Calculated properties

| formula | theory | remark | result |
|---|---|---|---|
| K₃OI(100) [Pm3̄m] on Cu₂ZnSnS₄(001) [I4̄], lattice match 2 | r2SCAN+rVV10 | - | work of separation 1.56 J/m²; shortest distance across 1.94 Å; interface dipole -2.51 eV |
| YAg(110) [Pm3̄m] on LaZn(110) [Pm3̄m] | r2SCAN+rVV10 | - | work of separation 2.22 J/m²; shortest distance across 3.13 Å; contact potential 0.0832 eV |
| CaO(100) [Fm3̄m] on InSe(0001) [P6̄m2] | r2SCAN+rVV10 | - | work of separation 0.353 J/m²; shortest distance across 3.18 Å; interface dipole -0.291 eV |
| Ta₃B₂(100) [P4/mbm] on TiN(100) [Fm3̄m], lattice match 2 | r2SCAN+rVV10 | - | work of separation 2.88 J/m²; shortest distance across 2.08 Å; contact potential 1.38 eV |
| PtCoO₂(112̄0) [R3̄m] on TiN(100) [Fm3̄m], lattice match 2 | r2SCAN+rVV10 | - | work of separation 2.22 J/m²; shortest distance across 2.01 Å; contact potential 2.07 eV |
| R-3m SrSn2As2(0001) on Pca21 ZrO2(100) | r2SCAN+rVV10 | this method failed a lab check: work of separation | work of separation 0.441 J/m² |
| NdCd(100) [Pm3̄m] on WC(101̄0) [P6̄m2] | r2SCAN+rVV10 | - | work of separation 3.55 J/m²; shortest distance across 2.33 Å; contact potential -2.60 eV |
| Mg(101̄1) [P6₃/mmc] on V₈N(110) [P4₂/mnm] | r2SCAN+rVV10 | - | work of separation 2.49 J/m²; shortest distance across 2.78 Å; contact potential -0.00639 eV |
| NaErS₂(0001) [R3̄m] on MoTe₂(0001) [P6₃/mmc] | r2SCAN+rVV10 | - | work of separation 0.263 J/m²; shortest distance across 3.02 Å; interface dipole -0.565 eV |
| SnO(001) [P4/nmm] on HfO₂(100) [P4₂/nmc] | r2SCAN+rVV10 | - | work of separation 0.468 J/m²; shortest distance across 3.19 Å; interface dipole -0.0712 eV |
| InSe(0001) [R3m] on CaI₂(0001) [P3̄m1] | r2SCAN+rVV10 | - | work of separation 0.169 J/m²; shortest distance across 3.82 Å; interface dipole 0.149 eV |
| Ag(111) on Ta-ended TaN(0001) (ε-TaN structure) | r2SCAN+rVV10 | - | work of separation 3.57 J/m²; work of adhesion (at most twice the metal's surface energy) 2.48 J/m²; contact angle 0 degrees; spacing 2.24 Å |
| CaHI(001) [P4/nmm] on BaS(100) [Fm3̄m] | r2SCAN+rVV10 | - | work of separation 0.226 J/m²; shortest distance across 3.73 Å; interface dipole 0.0540 eV |
| Imm2 Cu2GeTe3(010) on C2/m Zn2V2O7(110) | r2SCAN+rVV10 | this method failed a lab check: work of separation | work of separation 0.394 J/m² |
| bilayer MnSiTe3 | r2SCAN+rVV10 | this method failed a lab check: work of separation | work of separation 0.305 J/m² |
| Pd(111) [Fm3̄m] on BaNiO₃(101̄0) [P6₃/mmc] | r2SCAN+rVV10 | this method failed a lab check: work of separation | work of separation 0.953 J/m² |